DFT results

When an O atom (bonded to 1 In and 2 Ga; 3.09 Å from the defect) at an O vacancy (charge 0; the missing O was bonded to 4 Ga; nearest metals Ga at 1.9 Å, Ga at 1.9 Å, Ga at 2.4 Å, Ga at 2.8 Å and Ga at 3.1 Å) in amorphous In-Ga-O with In:Ga = 1:5 is calculated with DFT (r2SCAN) (remark: such values missed their lab check; a learned potential made the glass; includes a lasting rearrangement of the glass), the oxygen-17 quadrupolar coupling C_Q is 5.07 MHz and the EFG asymmetry parameter η is 0.62.
We ran DFT (r2SCAN) on an O atom (bonded to 1 In and 2 Ga; 2.97 Å from the defect) at an O vacancy holding two H (charge +2; as one H on metal and a hydroxyl; the missing O was bonded to 2 Ga and 1 Zn; nearest metals Ga at 1.9 Å, Ga at 2.2 Å, Zn at 2.6 Å, Ga at 3.0 Å and Ga at 3.6 Å) in non-crystalline In–Ga–Zn oxide with [In]:[Ga]:[Zn] = 1:4:1 (remark: such values missed their lab check; a learned potential made the glass) and found that its oxygen-17 quadrupolar coupling C_Q is 5.37 MHz and its EFG asymmetry parameter η is 0.47.
We ran DFT (r2SCAN) on an O atom (bonded to 2 Ga and 1 Zn; 2.76 Å from the defect) at an O vacancy holding one H (charge +1; as H on metal; the missing O was bonded to 2 Ga and 1 Zn; nearest metals Ga at 1.8 Å, Ga at 2.7 Å, Zn at 3.0 Å, Zn at 3.5 Å and Ga at 3.6 Å) in amorphous Ga-Zn-O with Ga:Zn = 1:1 (remark: such values missed their lab check; a learned potential made the glass) and found that its oxygen-17 quadrupolar coupling C_Q is 4.83 MHz and its EFG asymmetry parameter η is 0.52.
We ran HSE06 on r²SCAN geometries on an O atom (bonded to 2 Ga and 2 Zn; to 2 Ga and 1 Zn without the defect; 2.26 Å from the defect) at an O vacancy with one H 3.0 Å away (charge -1; as H on metal; the missing O was bonded to 2 Ga and 1 Zn; the metals nearest to the vacant site are Zn at 1.8 Å, In at 2.0 Å, In at 2.5 Å, Ga at 3.3 Å and Ga at 3.5 Å) in non-crystalline In–Ga–Zn oxide with [In]:[Ga]:[Zn] = 2:3:1 (remark: such values missed their lab check; a learned potential made the glass; metals trap two of the electrons, and in HSE06 such forms are almost never as stable as charge +1; includes a lasting rearrangement of the glass) and found that its oxygen-17 quadrupolar coupling C_Q is -1.32 MHz.
We ran DFT (r2SCAN) on an O atom (bonded to 1 In and 2 Zn; to 1 In and 3 Zn without the defect; 2.16 Å from the defect) at an O vacancy holding one H (charge +1; as H on metal; the missing O was bonded to 1 In and 3 Zn; nearest metals Zn at 1.9 Å, Zn at 1.9 Å, In at 2.4 Å, Zn at 2.8 Å and In at 3.0 Å) in amorphous In-Zn-O with In:Zn = 1:2 (remark: such values missed their lab check; a learned potential made the glass; includes a lasting rearrangement of the glass) and found that its oxygen-17 quadrupolar coupling C_Q is 3.88 MHz and its EFG asymmetry parameter η is 0.34.
We ran LAK on r²SCAN geometries on an O atom (bonded to 3 Ga at 1.86 to 1.92 Å) in amorphous In-Ga oxide (In:Ga = 1:2) (defect-free, quenched sample 6) (remark: such values missed their lab check; a learned potential made the glass) and found that its oxygen-17 quadrupolar coupling C_Q is 5.95 MHz.
When an O atom (bonded to 2 Ga and 1 Zn; 2.91 Å from the defect) (the lower in coupling of 2 such) at an O vacancy with two H 3.4 and 5.8 Å away (charge +2; as one H on metal and a hydroxyl; the missing O was bonded to 2 Ga and 1 Zn; the metals nearest to the vacant site are Ga at 1.7 Å, Ga at 2.0 Å, Zn at 2.2 Å, Ga at 3.3 Å and Zn at 3.4 Å) in amorphous Ga-Zn-O with Ga:Zn = 2:1 is calculated with LAK on r²SCAN geometries (remark: such values missed their lab check; a learned potential made the glass; includes a lasting rearrangement of the glass), the oxygen-17 quadrupolar coupling C_Q is 4.47 MHz.
When an O atom (bonded to 4 In at 2.11 to 2.40 Å) in amorphous In-Ga-Zn oxide (In:Ga:Zn = 3:2:1) (defect-free, quenched sample 7) is calculated with r²SCAN with semicore states (remark: such values missed their lab check; a learned potential made the glass), the oxygen-17 quadrupolar coupling C_Q is -2.79 MHz.